DFT results

formula	symmetry	functional	result
tetragonal Sc₂PdAl	No. 123	r²SCAN	electric field gradient (EFG) V_zz at scandium nuclei 0.45 ×10²¹ V/m²; electric field gradient asymmetry η at the scandium nucleus 0.00; modulus of the scandium nuclear quadrupole coupling e²Qq/h 2.40 MHz; highest nuclear quadrupole resonance frequency of scandium 0.514 MHz; electric field gradient (EFG) V_zz at palladium nuclei -3.75 ×10²¹ V/m²; electric field gradient asymmetry η at the palladium nucleus 0.00
orthorhombic Zr₂AtBr₅	No. 38	r2SCAN shifted to the HSE06 gap with spin–orbit coupling	long-wavelength refractive index 2.91; clamped-ion dielectric permittivity ε(∞) 8.49; optical constant n at 589 nm 1.66; static electronic birefringence 1.997; birefringence Δn at 589 nm 1.212; photon energy at which the direct absorption coefficient reaches 1 μm⁻¹ 1.02 eV
tetragonal Sr₂SbAs₂	No. 127	r2SCAN+rVV10	mean atoms-in-molecules (AIM) basin volume for Sr 19.1 Å³; mean atoms-in-molecules (AIM) basin volume for Sb 34.7 Å³; mean atoms-in-molecules (AIM) basin volume for As 32.4 Å³
C14H12CdO7	Ima2	HSE	calculated smallest valence-to-conduction band separation at the same k-point 4.30 eV; calculated band gap with SOC 4.28 eV
tetragonal AgAsSe₂	No. 99	r²SCAN	Ag 4d PDOS at E_F (states/eV/Ag atom) 0.018; As 4s PDOS at E_F (states/eV/As atom) 0.012; As 4p PDOS at E_F (states/eV/As atom) 0.024; Se 4p PDOS at E_F (states/eV/Se atom) 0.048
orthorhombic FrVTeO₆	No. 74	r2SCAN shifted to the HSE06 gap	photon energy at which the direct absorption coefficient reaches 1 μm⁻¹ 2.97 eV; calculated blueshift of the absorption onset from the bandgap 0.12 eV; photon energy at which the direct absorption coefficient reaches 10 μm⁻¹ 3.15 eV; absorption coefficient at 589 nm from direct transitions 0.00 per μm; maximum theoretical PV efficiency for a 0.5-micrometer-thick absorber (direct absorption only) 5.0 %
orthorhombic NbSn₅	No. 51	r²SCAN	atomic volume 24.8 Å^3/atom
orthorhombic LuNiB₄	No. 55	r²SCAN	ρλ figure of merit along the worst transport axis 35.4 ×10⁻¹⁶ Ω m²
hexagonal LaO	No. 176	r2SCAN+rVV10	first-neighbor distance r(La–O) 2.36 Å
triclinic AgCuBrCl₂	No. 2	r2SCAN+rVV10 shifted to the HSE06 gap	calculated blueshift of the absorption onset from the bandgap 0.01 eV; photon energy at which the direct absorption coefficient reaches 10 μm⁻¹ 2.11 eV; maximum theoretical PV efficiency for a 0.5-micrometer-thick absorber (direct absorption only) 21.8 %
cubic Ba₂AgSb	No. 225	r2SCAN+rVV10	heat of formation -0.86 eV/atom
monoclinic Rb₃NaPbO₄	No. 14	r²SCAN	heat of formation -1.39 eV/atom